Simulation summary

the gas-phase dissociation SiH3Me → SiH3 + CH3 was studied in B2GP-PLYP-D3(BJ)//ωB97X-D3(BJ) (remark: not checked against measurements), where its BDE at 0 K equals 3.68 eV.

H atom loss from gaseous GeH₂ to form GeH was studied in ωB97M-V//ωB97X-D3(BJ) (remark: not checked against measurements), where its BDE at 0 K equals 2.90 eV.

Within PBE0-D3(BJ)//ωB97X-D3(BJ), the gas-phase dissociation Mo(C2Me2)(CO)4 → Mo(C2Me2)(CO)3 + CO (C2Me2: 2-butyne) (remark: not checked against measurements) is found to have a BDE at 0 K of 1.77 eV.

the gas-phase dissociation ZnCpCl → ZnCl + Cp was studied in PBE0-D3(BJ)//ωB97X-D3(BJ) (remark: not checked against measurements), where its BDE at 0 K equals 2.81 eV.